Calculated properties

Formula  System  Functional  Remark  Result
Cl-covered GaAs(110) at a coverage of 5.9 Cl atoms/nm², starting from the clean surface  removal of one surface atom as GaCl(g), A = 1.35 nm² per surface cell  rev-vdW-DF2//r2SCAN+rVV10  not checked against measurements; a rebuilt layer, which a real surface needn't reach; an upper bound  energy cost of removal at the easiest site found, with any ligands abstracted from the surface 1.93 eV
the aqueous cleavage of the Si-N bond of Si(NHSiH3)2F-NHSiH3 (a cluster model of silicon nitride) by water (helped by H3PO4)  3 further explicit waters, etchant at 1 mol/L, associative path  ωB97M-V/C-PCM//B3LYP-D4  this method missed its lab check  G(reactant complex) − G(separated reactants) at 25 °C 34.6 kJ mol⁻¹; G_rel of the 1st intermediate (adduct, T = 25 °C, referenced to separated reactants) 37.1 kJ mol⁻¹; ΔG(TS2, 2 H transfers) vs. separated reactants at 25 °C 47.0 kJ mol⁻¹; Gibbs free energy change from the separated reactants to the second intermediate, an adduct, at 25 °C 14.0 kJ mol⁻¹; ΔG(TS3, H transfer) vs. separated reactants at 25 °C 49.8 kJ mol⁻¹; Gibbs free energy change for forming the third intermediate (adduct) from the isolated reactants at 25 °C 18.6 kJ mol⁻¹